First-principles data

bare anatase TiO2(101), Cl atom (in Cl2HSi; bonded to Si, and to Ti of the surface; one of 2 alike) of reacted SiHCl3 (split into Cl2HSi (on O and Ti) and Cl (on Ti)), coverage 0.86 per nm²
functional: r²SCAN+rVV10
remark: other products may be lower
r(Cl-Si): 2.08 Å
adsorbate–surface Cl–Ti bond length: 2.90 Å
Δz above the uppermost heavy atom of the adsorbate-free surface: 1.8 Å

amorphous Al2O3 with 7.2 OH per nm², Cl atom (in Cl5Si2; bonded to Si; one of 5 alike) of the adsorbed product of the step O-H* + Si2Cl6 → O-Si(SiCl3)Cl2* + HCl (SiCl3 = trichlorosilyl), coverage 0.90 per nm²
functional: r²SCAN+rVV10
remark: one small patch, and a learned potential made the glass; the surface is metastable, as it has a lower form; the product may have lower forms
r(Cl-Si): 2.04 Å
Δz above the uppermost heavy atom of the adsorbate-free surface: 3.3 Å

clean 4H-SiC(11-20) surface, Cl atom (bonded to Si of the surface) of reacted SiH2Cl2 (split into ClH2Si (on C and Si) and Cl (on Si)), surface coverage 0.93 nm⁻²
functional: r²SCAN+rVV10
remark: other products may be lower
adsorbate–surface Cl–Si bond length: 2.08 Å
Δz above the uppermost heavy atom of the adsorbate-free surface: 1.8 Å